{"compound": "water molecule added to amorphous indium–zinc oxide (In:Zn = 2:1), either intact or as two hydroxyl groups", "system": "mean over sites beside voids", "method": "HISS", "remark": "a learned potential made the glass; not checked against measurements, and a related check on crystals missed", "energy as two hydroxyls less that as the whole molecule [eV]": -0.72}